At the rev-vdW-DF2 level, Pt_5 cluster on the hydroxylated (-111) surface of monoclinic HfO2 with 2.3 nm⁻² terminal OH and 2.3 nm⁻² bridging OH (most favorable adsorption geometry found, cluster unreacted with the surface) (remark: the same calculation in r2SCAN+rVV10 missed its lab check; the program warned about an electronic state; the flat form isn't level) shows a binding energy per atom against free atoms (positive if bound) of 4.19 eV.

At the HSE level, a Pt-for-Zr substitution (Pt_{Zr}) in monoclinic ZrO2 in P21/c (spin magnetic moments of 2 and 1 μB in charge states +2 and +1, respectively) (remark: the same atoms are lower as another defect; such values missed their lab check) shows an effective phonon energy (charge +2, along the +2/+1 configuration coordinate) of 38 meV, a relaxation energy (charge +1, from the geometry of charge +2) of 0.82 eV, a Huang Rhys factor (charge +1, from the geometry of charge +2) of 18, an effective phonon energy (charge +1, along the +2/+1 configuration coordinate) of 38 meV and an emission width at 0 K (electron capture at charge +2) of 0.51 eV.

According to r2SCAN on HSE06 geometries, a C-for-Al substitution neighboring a Ge-for-Al substitution (C_{Al}–Ge_{Al}) in α-Al2O3 (charge -1, spin 1/2, about C3 symmetry, nucleus: O with 4 Al at 1.89 to 2.00 Å, 2.67 Å from the atom with the most spin, mean of 3 alike) (remark: this charge is never the stable one; in a test radical the isotropic part was over 25% off the all-electron value) has an isotropic ¹⁷O hyperfine coupling a of -38.8 MHz and an axial ¹⁷O hyperfine coupling b (A∥ = a + 2b) of -6.71 MHz.

At the detailed balance with unit sticking on r2SCAN+rVV10//rev-vdW-DF2 level, Al(CH3)3 adsorbed on Al/Cu-terminated η2-CuAl(001) (axes b < c < a) (remark: the same calculation in rev-vdW-DF2 missed its lab check on binding energies) shows a log10 of the desorption rate constant in s⁻¹ (200 °C) of 2.9, a log10 of the desorption rate constant in s⁻¹ (300 °C) of 5.6 and a log10 of the desorption rate constant in s⁻¹ (400 °C) of 7.4.

At the r²SCAN level, a Zn atom (bonded to 4 O; 2.47 Å from the defect) at interstitial H (charge +1; as a hydroxyl; nearest metals Zn at 2.4 Å, Zn at 2.5 Å, Zn at 2.6 Å, Zn at 3.2 Å and Zn at 3.2 Å) in amorphous Ga-Zn oxide (Ga:Zn = 1:2) (remark: not checked against measurements; a learned potential made the glass; without the cell's charged background, about 0.2 eV higher per unit of positive charge; with the core hole its sign may differ) shows an initial-state Zn 1s binding-energy shift (relative to its element's mean in the defect-free film) of 0.17 eV and an initial-state Zn 1s binding-energy shift (relative to the same atom without the defect) of 0.15 eV.

According to HSE, a Li-for-Ga substitution neighboring a missing O atom (Li_{Ga}–V_{O}) in monoclinic Ga2O3 (charge +1, spin 1/2, on the Ga site with 4 O at a mean 1.84 Å and the O site with 3 Ga at a mean 1.91 Å, about C1 symmetry, nucleus: Ga with 6 O at 1.92 to 2.07 Å, 2.03 Å from the atom with the most spin) (remark: the isotropic part lacks core polarization) has a principal ⁶⁹Ga hyperfine value (smallest in size) of -49.6 MHz, a principal ⁶⁹Ga hyperfine value (middle in size) of -50.1 MHz and a principal ⁶⁹Ga hyperfine value (largest in size) of -51.1 MHz.

According to r²SCAN, Y/V co-substituted ZrO2 (monoclinic, P21/c) with cation fractions of 9.38% and 9.38%, respectively (zero external stress, random alloy modelled by one Zr26Y3V3O64 SQS) (remark: not checked against measurements; the polar phase is strongly distorted) has an energy relative to the polar Pca21 phase of -16.5 meV per formula unit.

At the LAK on r2SCAN geometries level, an O atom (bonded to 3 Ga; 3.77 Å from the defect) at interstitial H (charge -1; as a hydroxyl; nearest metals Ga at 2.4 Å, Zn at 2.7 Å, Ga at 2.7 Å, Ga at 3.0 Å and Zn at 3.1 Å) in amorphous Ga-Zn-O with Ga:Zn = 2:1 (remark: such values missed their lab check; a learned potential made the glass; metals trap two of the electrons) shows a quadrupole coupling C_Q of ¹⁷O of 3.35 MHz.

At the transition-state theory on RPBE//r2SCAN+rVV10 level, the etch step (*Ge)(*GeH)2GeBr + HBr(g) → (*GeH)2GeBr2 + *GeH (HBr breaking the Ge-Ge back bond) on Ge(110) with a monolayer of H (one on each outermost Ge atom) (supercell cross-section 1.36 nm²) (remark: r2SCAN+rVV10 missed its lab check on barriers) shows a log10 of the rate of crossing the barrier in s⁻¹ (from the gas at 1 Torr, per free site, 25 °C) of -30.2, a log10 of the rate of crossing the barrier in s⁻¹ (from the gas at 1 Torr, per free site, 250 °C) of -15.7 and a log10 of the rate of crossing the barrier in s⁻¹ (from the gas at 1 Torr, per free site, 600 °C) of -7.8.

At the LAK ΔSCF on r2SCAN geometries level, the O atom (of those within 4 Å) whose 1s level changes most at an O vacancy holding one H (charge +1) in amorphous Ga-Zn-O with Ga:Zn = 1:5 (remark: not checked against measurements; a learned potential made the glass; some sites include a lasting rearrangement of the glass) shows a scatter (1σ) of the core-level O 1s binding-energy shift (over 22 sites) of 0.52 eV.

According to LC-ωPBE-D3(BJ)/SMD//B3LYP-D4, HO2⁻ oxidation of the Si–C bond of the low-k organosilicate model cluster Si(OH)F2–CH3 in water (3 additional explicit water molecules, 1 M etchant, stepwise oxidation) (remark: this method missed its lab check) has a Gibbs energy of the reactant complex relative to the separated reactants (25 °C) of -17.5 kJ/mol, a Gibbs energy of the first transition state relative to the separated reactants (Si-O forms, 25 °C) of 28.0 kJ/mol, a Gibbs energy of the intermediate relative to the separated reactants (adduct, 25 °C) of -5.2 kJ/mol, a Gibbs energy of the second transition state relative to the separated reactants (C-O forms, Si-C breaks and O-O breaks, 25 °C) of 126.3 kJ/mol and a Gibbs energy of the product complex relative to the separated reactants (25 °C) of -361.0 kJ/mol.

At the spin-polarized r2SCAN+rVV10 on geometries relaxed without spin level, a short-circuited V(110)/Hf0.5Zr0.5O2(001)/V(110) capacitor with a polar Pca2_1 film (single-domain ordered-alloy slab with 8 cation planes, bcc vanadium strained to fit it, atomically abrupt interfaces, polarization measured from the cubic fluorite structure) (remark: the same calculation in r2SCAN+rVV10 missed its lab check; includes any change in the interface's bonding) shows a change in the electron barrier on polarization switching (pointing away from the electrode minus toward it) of 0.46 eV.

According to ωB97M-V/SMD//B3LYP-D4, Si–Ge bond cleavage in Si(GeH3)3-GeH3 (a cluster model of SiGe) by aqueous F⁻ in the presence of NH4⁺ (3 more waters included explicitly, 1 mol dm⁻³ etchant with its components already associated, proceeds associatively) (remark: this method missed its lab check) has a Gibbs energy of the product complex relative to the separated reactants (25 °C) of 9.1 kJ/mol.

At the HSE06 on r2SCAN geometries level, Ca on Ga's site at the threading edge (a-type) dislocation in GaN in P63mc (Burgers vector 1/3⟨11-20⟩, line along [0001], glide plane (1-100), core structure: 5/7 ring, one defect per 10.4 Å of line) (remark: not checked against measurements) shows a most stable charge state (at the core, Fermi level 51% of the way up the gap) of 0.00 e, a most stable charge state (in the bulk, Fermi level 51% of the way up the gap) of -1 e, a transition level above the bulk valence band (0/-1, at the core) of 1.79 eV, a transition level above the bulk valence band (+1/0, in the bulk) of 0.03 eV and a transition level above the bulk valence band (0/-1, in the bulk) of 0.25 eV.

According to r2SCAN+rVV10, an isolated W adatom on Cu(100) covered with 0.25 ML of C (remark: functionals disagree on its spin; the added element's arrangement is assumed) has a distance to the nearest C atom (at the easiest hop's saddle) of 1.84 Å, a height above the clean surface's outermost atom (at the easiest hop's saddle) of 1.52 Å, a Bader charge (at the easiest hop's saddle) of 0.69 e and a magnitude of its Hirshfeld spin moment (at the easiest hop's saddle) of 2.03 μB.

At the harmonic transition-state theory on RPBE//rev-vdW-DF2 level, the reaction Ni(tmeda)Cl2* + Al(N(CH3)2)2* → Ni(tmeda)Cl* + Al(N(CH3)2)2Cl* on Al-terminated NiAl(100) (tmeda: tetramethylethylenediamine) (remark: the barrier may be far too high, as the path may not begin at the reactant's lowest pose) shows a log10 of the forward rate constant in s⁻¹ (200 °C, per site at unit coverages) of 0.5, a log10 of the forward rate constant in s⁻¹ (300 °C, per site at unit coverages) of 2.8, a log10 of the forward rate constant in s⁻¹ (400 °C, per site at unit coverages) of 4.5 and a log10 of the backward rate constant in s⁻¹ (300 °C, per site at unit coverages) of -1.3.